GaGd3N (space group Pm-3m); r²SCAN; formation energy from the elements: -1.0 eV atom⁻¹
Sn2Cu4Y3Si2 (space group Immm); r²SCAN; interband part of Im ε(ω) at a photon energy of 0.5 eV: 31; interband part of Im ε(ω) at a photon energy of 0.75 eV: 20; interband part of Im ε(ω) at a photon energy of 1 eV: 18; interband part of Im ε(ω) at a photon energy of 1.25 eV: 23; interband part of Im ε(ω) at a photon energy of 1.5 eV: 23; interband part of Im ε(ω) at a photon energy of 2 eV: 20